Task: estimate the r2SCAN meta-GGA result for TcMg2LiN4 (Pnma).
Answer: formation energy per atom -0.69 eV atom⁻¹